* gaseous NiCp(NO): PBE0-D3(BJ) energy of the triplet relative to the broken-symmetry singlet 94.5 kJ/mol